Simulation summary

Ti2CuGa (space group I4/mmm, tetragonal) / PBEsol / theoretical density: 6.586 g/cm^3 / mean NN distance: 2.715 Å / lattice parameter a: 3.920 Å / c-axis lattice parameter: 7.513 Å / Ga-site bond length averaged over the 12 nearest neighbours: 2.734 Å
LiPGeO4 (space group I-4) / PBEsol / theoretical density: 3.072 g/cm^3 / mean NN distance: 1.711 Å / lattice parameter a: 5.080 Å / c-axis lattice parameter: 7.310 Å / P-site bond length averaged over the 4 nearest neighbours: 1.555 Å
InBPSb (space group P3m1, trigonal) / HSEsol / calculated minimum vertical band gap: 1.170 eV
CdGeN2 (cadmium germanium nitride) (space group R3m, rhombohedral) / PET-OMAD-S (machine-learned potential) / formation enthalpy: 0.20 eV per atom
Al3AsSb2 (space group P3m1, trigonal), -3% [0001] uniaxial strain / PBEsol (remark: doubtful) / hole conductivity effective mass (directional harmonic mean): 0.291 m_e
K2PdC2 (space group P-3m1) / PET-OMAD-S (machine-learned potential) / average volume per atom: 23.4 Å3/atom
ordered RbI0.5Br0.5 (space group P4/mmm, tetragonal) / PET-OMAD-S (machine-learned potential) / average volume per atom: 44.7 Å3/atom
L12 TiRh3 / r2SCAN (remark: without LO-TO splitting) / highest Γ-point phonon frequency: 221 cm⁻¹